First-principles data

Task: estimate the PBEsol result for rhombohedral bismuth manganese trioxide (BiMnO₃) [R3, No. 146] (remark: not the ground state).
Answer: density ρ 8.709 g/cm3, mean NN distance 2.010 Å, a 5.527 Å, c-axis length 13.49 Å and mean Mn-site bond distance (CN = 6) 2.003 Å
When BiMnO3 (perovskite) is measured, the density is 8.43 g/cm³ (from unit-cell volume).

Task: estimate the rev-vdW-DF2 result for ZnSn3O4 [P4mm].
Answer: density ρ 5.693 g/cm3, mean NN distance 2.157 Å, a 3.869 Å, c-axis length 9.461 Å and mean Zn-site bond distance (CN = 4) 2.008 Å

Q: What does PBE give for tavorite LiHFePO₅ (ferromagnetic (001) sheets with alternating magnetization)?
A: The density ρ is 3.214 g/cm3 and the mean NN distance is 1.528 Å.
When LiHFePO5 (tavorite, P-1) is measured, the density is 3.288 g/cm³.

Q: What does PBEsol give for CdMnZnSe3 [Imm2] (remark: not the ground state)?
A: The density ρ is 5.211 g/cm3, the mean NN distance is 2.503 Å, the a is 4.121 Å, the unit-cell parameter b is 4.129 Å, the c-axis length is 17.59 Å and the mean Se-site bond distance (CN = 4) is 2.532 Å.

Q: What does PBE+D3(BJ) give for ZnSnO2 [P4mm]?
A: The density ρ is 5.350 g/cm3, the mean NN distance is 2.075 Å, the a is 3.888 Å, the c-axis length is 4.437 Å and the mean Zn-site bond distance (CN = 4) is 2.021 Å.

Q: What does r2SCAN give for Ta [Im-3m] (+2.4% uniaxial strain along [110])?
A: The density ρ is 16.46 g/cm3, the mean NN distance is 2.844 Å, the shortest Ta–X distance (X in the first shell) is 2.844 Å, the maximum distance from Ta to its first-shell neighbors is 2.903 Å and the strain averaged over the two transverse directions is -0.757 %.
When unstrained Ta (Im-3m) is measured, the density is 16.6 g/cm³ (bulk).

Q: What does r2SCAN give for orthorhombic scandium sesquioxide (Sc₂O₃) [Pna2₁, No. 33]?
A: The density ρ is 3.717 g/cm3, the mean NN distance is 2.011 Å, the a is 5.405 Å, the unit-cell parameter b is 9.173 Å, the c-axis length is 9.940 Å and the average first-shell bond length around the Sc site is 2.115 Å.
In experiments on Sc2O3 (D5_3, Ia-3), the density is 3.89 g/cm³.

Q: What does PBE+D3(BJ) give for delta1-molybdenum mononitride?
A: The density ρ is 9.195 g/cm3, the mean NN distance is 2.169 Å, the a is 2.845 Å, the c-axis length is 2.833 Å and the closest interatomic contact involving molybdenum is 2.169 Å.
Measurements on it find a = 2.86, c = 2.8 Å (Bh (WC type)). Measurements on MoN (hexagonal) find a density of 9.18 g/cm³ (theoretical (full) density).

Task: estimate the PBE result for tetragonal GaAuSr₂O₄ [P4/mmm, No. 123].
Answer: density ρ 6.893 g/cm3, mean NN distance 2.258 Å, a 4.217 Å, c-axis length 6.853 Å and mean Sr-site bond distance (CN = 8) 2.717 Å

Task: estimate the PBE result for monoclinic Zn₂SnCuO₄ [C2/m, No. 12].
Answer: density ρ 5.876 g/cm3, mean NN distance 1.956 Å, a 11.76 Å, unit-cell parameter b 3.299 Å, c-axis length 6.311 Å and β (conventional cell) 119.5 deg

Q: What does PBE+D3(BJ) give for orthorhombic MoZrPBr [Pmm2, No. 25]?
A: The density ρ is 6.704 g/cm3, the mean NN distance is 2.568 Å, the a is 3.274 Å, the unit-cell parameter b is 3.477 Å, the c-axis length is 6.485 Å and the mean Br-site bond distance (CN = 4) is 2.820 Å.

Task: estimate the PBEsol result for trigonal Ge₃Sb₄ [P31c, No. 159].
Answer: density ρ 5.520 g/cm3, mean NN distance 2.692 Å, a 11.15 Å, c-axis length 7.878 Å and mean Sb-site bond distance (CN = 3) 2.723 Å

Task: estimate the PBE result for Ba2BiTaO6 [C2/m].
Answer: density ρ 7.774 g/cm3, mean NN distance 2.193 Å, a 10.56 Å, unit-cell parameter b 6.107 Å, c-axis length 6.166 Å and β (conventional cell) 125.2 deg

Q: What does PBE give for tetragonal TiHf₃S₈ [P4̄m2, No. 115]?
A: The density ρ is 5.806 g/cm3, the mean NN distance is 2.506 Å, the a is 4.344 Å, the c-axis length is 12.72 Å and the mean S-site bond distance (CN = 2) is 2.506 Å.

Task: estimate the PBE result for cubic In₄ZnMgO₈ [F4̄3m, No. 216].
Answer: density ρ 6.102 g/cm3, mean NN distance 2.095 Å, a 9.032 Å and mean Mg-site bond distance (CN = 4) 2.051 Å

Task: estimate the PBEsol result for BaPbSn2O6 [P4/mmm].
Answer: density ρ 8.135 g/cm3, mean NN distance 2.216 Å, a 4.107 Å, c-axis length 8.204 Å and mean Ba-site bond distance (CN = 12) 2.914 Å